Se-substituted N dangling bond with two Si back-bonds near the Si3N4/polar Al0.25Ga0.75N interfaces, 1.8 Å deep in a-Si3N4 on N-face Al0.25Ga0.75N (000-1), interface 2; TASK (remark: one site in one model; one charge is only metastable; the glass itself may hold the carrier; the same calculation in HSE06 missed its lab check); Et − Ev (+2/+1), Al0.25Ga0.75N: -0.04 eV
Al vacancy near the interface of SiO2 on the polar faces of Al0.25Ga0.75N, 0.6 Å into the Al0.25Ga0.75N from interface 1, the metal face, (0001), of Al0.25Ga0.75N against SiO2, at a site bonded to 3 N + 1 O; r2SCAN (remark: one site in one model; a metastable level in HSE06; a broken-symmetry spin state; the same calculation in HSE06 missed its lab check); Et − Ev (0/-1), Al0.25Ga0.75N: 0.70 eV